First-principles data

crystal	method	calculated band gap Eg [eV]
CuAu-I Ga0.5Al0.5As	r2SCANh	1.96